Computed values

Task: estimate the RPBE//rev-vdW-DF2 result for CHNH(ads) → CH(ads) + NH(ads) on mixed-terminated (Si/Ti) Ti5Si3(0001) (remark: its magnetic state may differ from rev-vdW-DF2's; the program warned about an electronic state).
Answer: Ea from the adsorbed reactant 1.02 eV

Q: What does optB88-vdW//rev-vdW-DF2 give for the dissociation of adsorbed CCCCC into adsorbed CCC and C2 on the Si-terminated C54 TiSi2(111) surface (remark: the same calculation in rev-vdW-DF2 missed its lab check; the surface itself rearranges; a much lower path may exist)?
A: The Ea from the adsorbed reactant is 1.33 eV.

Q: What does optB88-vdW//rev-vdW-DF2 give for CH2CN(CH2)CH2(a) → CH2CNCH2(a) + CH2(a) at the Si-terminated NiSi2(111) surface (remark: the same calculation in rev-vdW-DF2 missed its lab check)?
A: The Ea from the adsorbed reactant is 1.61 eV.

Task: estimate the rev-vdW-DF2 result for the SiCl2OH_ads → SiClOH_ads + Cl_ads step on the Ru/Si-terminated surface of CsCl-type RuSi(110) (remark: this method missed its lab check).
Answer: Ea from the adsorbed reactant 0.63 eV

Q: What does r2SCAN+rVV10//rev-vdW-DF2 give for the dissociation of adsorbed MoF into adsorbed Mo and F on Mo(110) (remark: the same calculation in rev-vdW-DF2 missed its lab check)?
A: The Ea from the adsorbed reactant is 0.62 eV.

Task: estimate the optB88-vdW//rev-vdW-DF2 result for bond scission in adsorbed H2O2 to give 2 OH* on Ir(111) (remark: the same calculation in rev-vdW-DF2 missed its lab check).
Answer: Ea from the adsorbed reactant 0.07 eV and transition-state energy referenced to the vapor-phase reactant -0.60 eV

Q: What does rev-vdW-DF2 give for *CH3C(CH3)CH3 → *CH3C(CH2)CH3 + *H on t-WSi2(112) (tetragonal phase, Si-terminated) (remark: this method missed its lab check)?
A: The Ea from the adsorbed reactant is 1.76 eV.

Q: What does r2SCAN+rVV10//rev-vdW-DF2 give for the reaction Mo(CH3C(CH2)(CH3)N)* → Mo* + CH3C(CH2)(CH3)N* on Mo/Si-terminated tetragonal MoSi2(110) (remark: the same calculation in rev-vdW-DF2 missed its lab check; the saddle has no imaginary mode on a rigid slab)?
A: The Ea from the adsorbed reactant is 1.08 eV.

Q: What does optB88-vdW//rev-vdW-DF2 give for the reaction Rh(Me-amd)(CO)* → Rh(CO)* + Me-amd* on Al/Rh-terminated RhAl(110) (Me-amd: N,N'-dimethylacetamidinate) (remark: the same calculation in rev-vdW-DF2 missed its lab check; the top lies below the separated reactants or products)?
A: The Ea from the adsorbed reactant is 0.23 eV.

Q: What does r2SCAN+rVV10//rev-vdW-DF2 give for SiH2OC(CH3)(CHC(CH3)(O))_ad → acac_ad + SiH2_ad on RhSi(011) (MnP prototype, Si termination, b < a < c) (acac: acetylacetonate) (remark: the same calculation in rev-vdW-DF2 missed its lab check)?
A: The Ea from the adsorbed reactant is 1.29 eV.

Q: What does optB88-vdW//rev-vdW-DF2 give for the adsorbed-state dissociation Al(CH3CH(CH2)CH3)I2* → AlI2* + CH3CH(CH2)CH3* on Al3Sc(111) terminated by both Al and Sc (remark: the same calculation in rev-vdW-DF2 missed its lab check)?
A: The Ea from the adsorbed reactant is 1.16 eV and the transition-state energy referenced to the vapor-phase reactant is -1.33 eV.

Task: estimate the optB88-vdW//rev-vdW-DF2 result for the reaction Al(CH3CH(CH2)CH3)(EtCp)* → Al(EtCp)* + CH3CH(CH2)CH3* on Al/Ni-terminated NiAl(110) (remark: the same calculation in rev-vdW-DF2 missed its lab check).
Answer: Ea from the adsorbed reactant 0.39 eV

Q: What does RPBE//rev-vdW-DF2 give for the TiBr2* → TiBr* + Br* step on the Al-terminated γ-TiAl(110) slab (remark: may include the slab's own magnetism)?
A: The Ea from the adsorbed reactant is 0.77 eV.

Task: estimate the rev-vdW-DF2 result for the reaction cyclo[C(CHC)CCCHCH]* → cyclo[CCCCHCH]* + CHC* on Ru(10-15) (remark: this method missed its lab check).
Answer: Ea from the adsorbed reactant 1.14 eV

Q: What does r2SCAN+rVV10//rev-vdW-DF2 give for the reaction Ir(CH2CHCH2)(CH2CHCH)* → Ir(CH2CHCH2)* + CH2CHCH* on Si-terminated IrSi(011) (axes b < a < c) (remark: the same calculation in rev-vdW-DF2 missed its lab check; the barrier may be too low, as DFT didn't follow the whole path)?
A: The Ea from the adsorbed reactant is 0.32 eV.

Task: estimate the rev-vdW-DF2 result for CHCCH* dissociation into CHC* and CH* on Rh(211) (remark: this method missed its lab check; DFT didn't follow the whole path).
Answer: Ea from the adsorbed reactant 0.64 eV